DFT results

sodium hexafluorobismuthate (NaBiF6) (space group Fm-3m, #225), using the NaSbF6 cell parameters
functional: DFT-PBEsol
ε(0): 3.8